DFT results

Task: estimate the LDA result for ordered Cd₀.₃₇₅Zn₀.₆₂₅S [#6].
Answer: E_form -0.8 eV/atom